HSE06 run on La2Cu2O5 (space group P42/m), Hf substituting for La, 1 in 8 (remark: doubtful: the cells may differ in a second way, such as a distortion that only some of them made, so their differences needn't come from the stated change) finished: substitution energy = -0.68 eV
r²SCAN run on Ba2IrO4 (space group I4/mmm, no. 139), Te substitutional on Ir (Te_Ir), site fraction 1/5 (remark: doubtful) finished: substitution energy = -0.35 eV
PBEsol run on SnSi6Ge7 (space group Cm, no. 8), C substitutional on Ge (C_Ge) (site 7 of 7), site fraction 1/21 finished: substitution energy = 1.34 eV
BLYP run on Hg2STe (space group P-4m2, no. 115), P substitutional on Te (P_Te), site fraction 1/8 (remark: doubtful: it includes the strain energy of another functional's geometry) finished: substitution energy = 0.58 eV
MACE-MPA-0 (machine-learned potential) run on SnGe3Si2N8 (space group R-3m, no. 166), Ga substitutional on Si (Ga_Si), site fraction 1/4 finished: substitution energy = 0.92 eV
PBEsol run on Ge2N2O (space group Cm), Se substituting for Ge, 1 in 12 (remark: doubtful: it relaxed to a cell whose proportions differ from the given one's by over 8%) finished: substitution energy = 4.35 eV
BEEF-vdW run on Co8PdS8 (space group I4/mmm), Zn substituting for Co, 1 in 16 (remark: doubtful: it includes the strain energy of another functional's geometry) finished: substitution energy = 0.96 eV
GAM run on Ba2AuCu3As4 (space group C222, no. 21), Zn substitutional on As (Zn_As) (site 1 of 3), site fraction 1/12 (remark: doubtful: it includes the strain energy of another functional's geometry) finished: substitution energy = 0.40 eV
r²SCAN run on alpha-NiMoO4 (space group C2/m, no. 12), In substitutional on Ni (In_Ni) (site 2 of 2), site fraction 1/4 finished: substitution energy = 0.24 eV
PBEsol run on ZrGeO4 (space group I41/a, no. 88), Ag substitutional on Ge (Ag_Ge), site fraction 1/4 finished: substitution energy = 7.34 eV
r²SCAN run on TiW7 (space group Im-3m, no. 229), Hf substitutional on Ti (Hf_Ti), site fraction 1/4 finished: substitution energy = 0.63 eV
PBEsol run on MgNi2O4 (space group Cmcm, no. 63), Co substitutional on Ni (Co_Ni), site fraction 1/12 finished: substitution energy = -0.73 eV
PBEsol run on MoIr3O8 (space group R-3, no. 148), Cl substitutional on O (Cl_O) (next to 3 Ir), site fraction 1/16 finished: substitution energy = 2.85 eV
r²SCAN run on NbW7 (space group P4/mmm, no. 123), Hf substitutional on Nb (Hf_Nb), site fraction 1/4 finished: substitution energy = 0.29 eV
PBEsol run on Ga6PAs5 (space group Pm, no. 6), Bi substitutional on As (Bi_As) (site 3 of 5), site fraction 1/10 finished: substitution energy = 1.28 eV
OFR2 run on Nb12MoAl3 (space group Pmmm), Ga substituting for Al (site 1 of 2), 1 in 6 (remark: doubtful: it includes the strain energy of another functional's geometry) finished: substitution energy = -0.06 eV